Computed values

Crystal	Symmetry	Case	Functional	Result
PrNi2AlSi2	Cmmm	-	DFT-r2SCAN	bulk resistivity at room temperature 18.8 μΩ·cm
Tl2MgNiAl10F36(1 1 1) surface	P-1	-	DFT-r2SCAN	surface energy per unit area 0.87 J/m2
KYMg4Te6	P-3m1	temperature: 300	Boltzmann equation in PET-MAD, on a structure that the potential relaxed and DFT didn't	off-diagonal share of the lattice thermal conductivity at 300 K in an MLIP-based BTE calculation 2.00 %; four-phonon scattering fraction for heat-carrying phonons at 300 K (BTE, MLIP) 15.0 %; cutoff MFP giving half of the total lattice thermal conductivity at 300 K by the BTE with a machine-learned force field 40.9 nm; phonon thermal conductivity along a at 300 K from the BTE with MLIP force constants 5.77 W m⁻¹ K⁻¹; lattice thermal conductivity κb at 300 K from BTE calculations with an ML potential 5.77 W m⁻¹ K⁻¹; c-axis phonon thermal conductivity κph at T = 300 K (Boltzmann transport equation, MLFF) 1.79 W m⁻¹ K⁻¹
BaPbAl4O8	Pm	temperature: 300	DFT-HSE06	c-axis κl at T = 300 K obtained by solving the BTE at the HSE06 level 2.00 W m⁻¹ K⁻¹
HgCdSnS4	Imma	-	r²SCAN+rVV10	shear elastic modulus 20 GPa; elastic modulus 54 GPa
BaCu14O8	F222	temperature: 300	r²SCAN+U	r2SCAN+U Boltzmann-transport lattice thermal conductivity κl along the highest-κ direction at 300 K 1.43 W m⁻¹ K⁻¹; r2SCAN+U BTE mean phonon thermal conductivity at 300 K neglecting phonon-isotope scattering 1.08 W m⁻¹ K⁻¹; 4-phonon to total scattering rate ratio τ_4ph⁻¹/τ_tot⁻¹ for heat-carrying modes (phonon BTE, r2SCAN+U, 300 K) 19.9 %; r2SCAN+U BTE phonon MFP at 50% thermal conductivity accumulation at 300 K 3.4 nm; lattice thermal conductivity along the a axis at 300 K from the Boltzmann transport equation with r2SCAN+U 0.78 W m⁻¹ K⁻¹; lattice contribution to the thermal conductivity along b at 300 K (Peierls–Boltzmann equation, r2SCAN with a Hubbard U correction) 1.02 W m⁻¹ K⁻¹
SrPt3Si	P4mm	-	DFT-r2SCAN	bulk resistivity at room temperature 9.5 μΩ·cm
CaBeAlSiAs	P3m1	-	r²SCAN with the gap of HSE06, with independent particles	extinction coefficient k of the film at 365 nm 1.66; Re(ñ) of the film at 365 nm 4.29
TiO	P-6m2	-	Meep, on r²SCAN+U	365 nm extinction ratio as a wire-grid polarizer 27.3 dB; TM transmittance of the wire-grid polarizer at 365 nm 69 %
Li5CuBi2	P-4m2	-	DFT-r2SCAN	net magnetization 0.00 μB/atom
Cs2RbAsTe3	C2/c	-	r²SCAN+rVV10	crystallographic density Dx 4.47 g/cm^3; energy above the convex hull of competing phases 12 meV per atom; E_coh 2.77 eV atom⁻¹
BS(11-20) surface	R3m	-	r²SCAN+rVV10	surface energy per unit area 1.41 J/m2